{"compound": "amorphous InGaO_x (In/Ga = 3/1)", "system": "In atom (bonded to 5 O; 3.53 Å from the defect) at an O vacancy holding two H (charge 0; as two H on metals; the missing O was bonded to 4 In; nearest metals In at 2.2 Å, In at 2.2 Å, In at 2.2 Å, In at 2.4 Å and In at 3.7 Å)", "method": "DFT (r2SCAN)", "remark": "such values missed their lab check, which had only other elements; a learned potential made the glass", "quadrupole coupling constant C_Q of ¹¹⁵In [MHz]": 298, "electric-field-gradient (EFG) asymmetry η": 0.58}
{"compound": "amorphous In-Ga-Zn-O (In:Ga:Zn = 5:1:6)", "system": "In atom (bonded to 6 O; 3.81 Å from the defect) at an O vacancy with one H 2.7 Å away (charge -1; as H on metal; the missing O was bonded to 1 In, 1 Ga and 1 Zn; the metals nearest to the vacant site are Ga at 1.6 Å, Zn at 1.7 Å, In at 2.3 Å, Zn at 3.2 Å and Zn at 3.7 Å)", "method": "LAK on r2SCAN geometries", "remark": "such values missed their lab check, which had only other elements; a learned potential made the glass; it may ionize in a larger cell; metals trap two of the electrons, and in HSE06 such forms are almost never as stable as charge +1", "quadrupole coupling constant C_Q of ¹¹⁵In [MHz]": -156}
{"compound": "amorphous In-Ga-Zn-O (In:Ga:Zn = 3:2:1)", "system": "In atom (neighbours O at 2.08, 2.11, 2.13, 2.31 and 2.41 Å; H at 1.94 Å; nearest metal In at 3.12 Å; 1.94 Å from the defect) at an O vacancy holding two H (charge +2; as one H on metal and a hydroxyl; the missing O was bonded to 3 In and 1 Ga; nearest metals In at 2.1 Å, In at 2.2 Å, Ga at 2.4 Å, In at 2.4 Å and Ga at 3.7 Å)", "method": "DFT (r2SCAN)", "remark": "such values missed their lab check, which had only other elements; a learned potential made the glass", "quadrupole coupling constant C_Q of ¹¹⁵In [MHz]": 337, "electric-field-gradient (EFG) asymmetry η": 0.34}
{"compound": "amorphous InZnO_x (In/Zn = 1/1)", "system": "In atom (bonded to 6 O; 2.92 Å from the defect) at interstitial H (charge -1; as H on metal; nearest metals Zn at 1.6 Å, Zn at 1.6 Å, In at 2.9 Å, In at 2.9 Å and In at 3.2 Å)", "method": "DFT (r2SCAN)", "remark": "such values missed their lab check, which had only other elements; a learned potential made the glass; usually not the lowest form at this charge; includes a lasting rearrangement of the glass", "quadrupole coupling constant C_Q of ¹¹⁵In [MHz]": 143, "electric-field-gradient (EFG) asymmetry η": 0.64}
{"compound": "amorphous In-Ga-Zn oxide (In:Ga:Zn = 4:2:3)", "system": "In atom (bonded to 5 O; to 6 O without the defect; 2.41 Å from the defect) at an O vacancy (charge 0; the missing O was bonded to 2 In and 2 Zn; nearest metals Zn at 1.8 Å, In at 1.9 Å, Zn at 2.1 Å, In at 2.4 Å and Ga at 3.4 Å)", "method": "HSE06 on r2SCAN geometries", "remark": "such values missed their lab check, which had only other elements; a learned potential made the glass", "quadrupole coupling constant C_Q of ¹¹⁵In [MHz]": 295}
{"compound": "amorphous InZnO_x (In/Zn = 1/3)", "system": "In atom (bonded to 5 O; 2.78 Å from the defect) at interstitial H (charge -1; as a hydroxyl; nearest metals Zn at 2.3 Å, Zn at 2.4 Å, Zn at 2.5 Å, Zn at 2.5 Å and Zn at 2.5 Å)", "method": "DFT (r2SCAN)", "remark": "such values missed their lab check, which had only other elements; a learned potential made the glass; it may ionize in a larger cell; metals trap two of the electrons, and in HSE06 such forms are almost never as stable as charge +1", "quadrupole coupling constant C_Q of ¹¹⁵In [MHz]": 352, "electric-field-gradient (EFG) asymmetry η": 0.26}
{"compound": "amorphous InZnO_x (In/Zn = 2/1)", "system": "In atom (bonded to 5 O; 2.59 Å from the defect) at interstitial H (charge +1; as a hydroxyl; nearest metals Zn at 2.3 Å, In at 2.6 Å, In at 2.7 Å, In at 2.7 Å and In at 2.8 Å)", "method": "LAK on r2SCAN geometries", "remark": "such values missed their lab check, which had only other elements; a learned potential made the glass; the structure isn't a minimum in HSE06", "quadrupole coupling constant C_Q of ¹¹⁵In [MHz]": 129}
{"compound": "am-In2O3", "system": "In atom (bonded to 6 O; 2.71 Å from the defect) at interstitial H (charge -1; as a hydroxyl; nearest metals In at 2.6 Å, In at 2.7 Å, In at 2.7 Å, In at 2.7 Å and In at 2.9 Å)", "method": "DFT (r2SCAN)", "remark": "such values missed their lab check, which had only other elements; a learned potential made the glass; it may ionize in a larger cell; metals trap two of the electrons, and in HSE06 such forms are almost never as stable as charge +1", "quadrupole coupling constant C_Q of ¹¹⁵In [MHz]": 85, "electric-field-gradient (EFG) asymmetry η": 0.51}
{"compound": "amorphous In-Ga oxide (In:Ga = 1:1)", "system": "In atom (bonded to 6 O; to 5 O without the defect; 2.79 Å from the defect) at an O vacancy holding two H (charge +2; as one H on metal and a hydroxyl; the missing O was bonded to 2 In and 1 Ga; nearest metals Ga at 1.8 Å, In at 2.3 Å, In at 2.9 Å, In at 3.7 Å and Ga at 3.7 Å)", "method": "LAK on r2SCAN geometries", "remark": "such values missed their lab check, which had only other elements; a learned potential made the glass", "quadrupole coupling constant C_Q of ¹¹⁵In [MHz]": 318}
{"compound": "amorphous In-Ga oxide (In:Ga = 1:2)", "system": "In atom (bonded to 6 O; to 7 O without the defect; 2.38 Å from the defect) at an O vacancy (charge +2; the missing O was bonded to 2 In and 2 Ga; nearest metals Ga at 2.3 Å, In at 2.4 Å, Ga at 2.4 Å, In at 2.4 Å and Ga at 3.3 Å)", "method": "HSE06 on r2SCAN geometries", "remark": "such values missed their lab check, which had only other elements; a learned potential made the glass", "quadrupole coupling constant C_Q of ¹¹⁵In [MHz]": 131}
{"compound": "amorphous In-Ga-Zn-O (In:Ga:Zn = 4:1:1)", "system": "In atom (bonded to 6 O; to 7 O without the defect; 3.49 Å from the defect) at interstitial H (charge -1; as H on metal; nearest metals In at 1.9 Å, In at 2.0 Å, In at 2.7 Å, In at 2.9 Å and In at 3.5 Å)", "method": "DFT (r2SCAN)", "remark": "such values missed their lab check, which had only other elements; a learned potential made the glass; usually not the lowest form at this charge", "quadrupole coupling constant C_Q of ¹¹⁵In [MHz]": -236, "electric-field-gradient (EFG) asymmetry η": 0.64}
{"compound": "amorphous In-Ga-Zn-O (In:Ga:Zn = 2:3:1)", "system": "In atom (bonded to 6 O; 3.30 Å from the defect) at an O vacancy with one H 5.5 Å away (charge +1; as H on metal; the missing O was bonded to 1 In and 2 Ga; the metals nearest to the vacant site are Ga at 1.8 Å, Ga at 2.1 Å, In at 2.3 Å, Ga at 2.8 Å and Ga at 3.3 Å)", "method": "LAK on r2SCAN geometries", "remark": "such values missed their lab check, which had only other elements; a learned potential made the glass", "quadrupole coupling constant C_Q of ¹¹⁵In [MHz]": -244}